DFT results

Compound; Space group; System; Functional; Remark; Result
molybdenum monocarbide; P6̄m2, no. 187; substitutional Hf impurity at the Mo site; r²SCAN; not checked against measurements; solution energy (against bulk Hf and bulk Mo) 0.47 eV
Al₃Ni₂; P3̄m1, no. 164; substitutional Na impurity at the Ni site; PBEsol on r²SCAN geometries; not checked against measurements; solution energy (against bulk Na and bulk Ni) 4.12 eV
ruthenium aluminide; Pm3̄m, no. 221; substitutional Cd impurity at the Ru site, chemical-potential range limited by precipitation of the pure elements or by vacancies forming spontaneously, without other compounds as competing phases; PBEsol on r²SCAN geometries; not checked against measurements; "solution energy (Ru-rich, Cd from bulk Cd) 0.97 eV; solution energy (Al-rich, Cd from bulk Cd) -0.29 eV"
TiSi₂O₆ (amorphous); -; one Kr atom, most favorable site in one cell, center to nearest glass atom 2.73 Å before insertion, shortest contact after insertion 2.98 Å for Kr–O; rev-vdW-DF2 on r²SCAN+rVV10 geometries; "not checked against measurements; a learned potential made the glass; bonds of the glass change; counted from a lower form of the glass"; solution energy (from the free gas, negative if bound) 0.21 eV
titanium disilicide; Cmcm, no. 63; Cl interstitial, minimum-energy Cl site, neighbors: 4 Si and 3 Ti, Si dislodged from host lattice sites, HCl precursor giving off H₂; PBEsol on rescaled r²SCAN geometries; not checked against measurements; "solution energy (without zero-point energy) 6.54 eV; solution energy (with zero-point energy from r2SCAN) 6.56 eV"
zirconium nitride; Fm3̄m, no. 225; S trapped at a vacancy of Zr, S coordination: 1 N, incl. E_f(V_Zr) vs. elemental Zr, S source: S₂ gas; r²SCAN; not checked against measurements; "solution energy (without zero-point energy) 5.16 eV; solution energy (with zero-point energy) 5.19 eV"
amorphous Ta₂O₅ with one added Rh atom; -; q = -1, midgap Fermi level, mean over the most stable site in each supercell; r²SCAN+rVV10 on r²SCAN geometries; "not checked against measurements; a learned potential made the glass"; "solution energy (against bulk Rh) 3.01 eV; solution energy (against a free Rh atom) -2.78 eV"
single added Zn atom in borophosphosilicate glass of composition B:P:Si = 3:2:14; -; q = +2, midgap Fermi level, mean over the most stable site in each supercell; PBEsol on r²SCAN geometries; "not checked against measurements; the glass is a bond-switching model"; "solution energy (against bulk Zn) 1.97 eV; solution energy (against a free Zn atom) 0.38 eV"